Simulation summary

At the DFT (r2SCAN) level, PbCuScS₃ [P2₁/m, No. 11] shows a computed bandgap of 1.1 eV.